Simulation summary

Within PBEsol, the (0 0 1) facet of Lu2Te3 (lutetium sesquitelluride) (Fddd) (d_slab = 12.6 Å) is found to have a CBM depth below vacuum of 4.04 eV.
The (100) surface of CdZnS2 (Pmn21) (7.9 Å film) was studied in HSE06, where its CBM depth below vacuum equals 3.57 eV.
Within LDA, a 2D slab of SiBiTe3 is found to have a CBM depth below vacuum of 4.27 eV.
Within TASK, the (001) surface of Sn2GeSi (P21/m) (20.9 Å film, hydrogen-capped) is found to have a CBM depth below vacuum of 3.74 eV.
Within r2SCAN, the (0 1 0) facet of Sn3Ge2Si (Cm) (6.4 Å thick hydrogen-passivated film) is found to have a CBM depth below vacuum of 3.35 eV.
The (110) surface of K2Li2SnTe4 (Fmm2) (4.3 Å film) was studied in HSE06, where its CBM depth below vacuum equals 3.45 eV.
Within r2SCAN, the (1 0 0) facet of HfSnGe2O8 (Cmmm) (d_slab = 9.7 Å) is found to have a CBM depth below vacuum of 6.69 eV.
Within HSE06+D3(BJ), a sheet of Sn4SSe7 (Cm) (2 layers) (remark: doubtful) is found to have a CBM depth below vacuum of 5.06 eV.
Within HSE06, the (1 0 0) facet of ZnO (zinc(II) oxide) (Pnma) (d_slab = 19.8 Å) is found to have a CBM depth below vacuum of 4.21 eV. In experiments on ZnO (P63mc), the electron affinity is 4.4 eV (approximate value).
Within LDA, the (0 1 0) facet of Pb5Se4Te (Immm) (d_slab = 9.3 Å) is found to have a CBM depth below vacuum of 4.03 eV.
Within r2SCAN+D4, the (1 0 1) facet of LiCl (lithium chloride) (P42/mnm) (d_slab = 10.1 Å) is found to have a CBM depth below vacuum of 1.28 eV.
Within vdW-DF-cx, a 2D slab of Pt4S3Se5 (Pm) (layer number N = 1) (remark: doubtful) is found to have a CBM depth below vacuum of 4.42 eV.